First-principles data

Formula & Space group & Theory & Result \\
\hline
Sr₂CaTi₃O₉ & Fmm2 & r2SCAN & Bader volume averaged over Sr sites 15.1 Å^3; Bader volume averaged over Ca sites 12.0 Å^3; Bader volume averaged over Ti sites 6.7 Å^3; Bader volume averaged over O sites 12.6 Å^3 \\
Ac3Al2MoO9 & P-3m1 & r2SCAN+U & Bader volume averaged over Al sites 3.1 Å^3; Bader volume averaged over Ac sites 19.6 Å^3; Bader volume averaged over Mo sites 11.0 Å^3; Bader volume averaged over O sites 12.0 Å^3 \\
RbTi₂SbO₆ & C2/c & r2SCAN & Bader volume averaged over Rb sites 23.9 Å^3; Bader volume averaged over Ti sites 8.6 Å^3; Bader volume averaged over Sb sites 22.6 Å^3; Bader volume averaged over O sites 18.2 Å^3 \\
AuZn & I4₁/amd & r2SCAN & Bader volume averaged over Au sites 19.5 Å^3; Bader volume averaged over Zn sites 11.8 Å^3 \\